At the HSE06 ΔSCF on r²SCAN+rVV10 geometries level, an F atom (in ClF2; bonded to Cl; F-Cl 1.71 Å) of reacted ClF3 (split into ClF2 (on O) and F (on Hf)) on fluorinated monoclinic HfO2(001), with 7.6 bridging F per nm² (coverage 0.95 per nm²) (remark: not checked against measurements; one of several forms of this termination; the surface is metastable, as it has a lower form; other products may be lower) shows a core-level F 1s binding-energy shift (relative to F bonded to Cl in gaseous ClF3, a mean over 3 such atoms) of -2.74 eV. At the PBEsol ΔSCF on r²SCAN+rVV10 geometries level, an F atom (bonded to B) of intact adsorbed BF3 on bare AlN(10-10) (coverage 1.08 per nm²) (remark: not checked against measurements; at best metastable, as a reacted form is lower; a bond of the surface opens) shows a core-level F 1s binding-energy shift (relative to F bonded to B in gaseous BF3) of -3.69 eV. According to PBEsol ΔSCF on r²SCAN+rVV10 geometries, an F atom (bonded to Pt of the surface; F-surface Pt 2.03 Å) of reacted ClF3 (split into ClF (on Pt) and 2 × F (on Pt)) on bare Pt(111) (coverage 0.94 per nm²) (remark: not checked against measurements; other products may be lower) has a core-level F 1s binding-energy shift (relative to F bonded to Cl in gaseous ClF3, a mean over 3 such atoms, after adding the adsorbate-free surface's work function) of -5.21 eV. According to r²SCAN ΔSCF on r²SCAN+rVV10 geometries, an F atom (in F4W; bonded to W) of the adsorbed product of the step WF5* → WF4* + F* (earlier: WF6 dissociates at its bond to F) on clean (111) surface of aluminum (surface concentration Γ = 0.91 nm⁻²) (remark: not checked against measurements; not fully relaxed in its magnetic state; may be in another magnetic state; the product may have lower forms) has a core-level F 1s binding-energy shift (relative to F bonded to W in gaseous WF6, after adding the adsorbate-free surface's work function) of -5.08 eV, an initial-state part of the F 1s shift (relative to F bonded to W in gaseous WF6, after adding the adsorbate-free surface's work function) of -1.62 eV and a final-state (screening) part of the F 1s shift (relative to F bonded to W in gaseous WF6, after adding the adsorbate-free surface's work function) of -3.46 eV.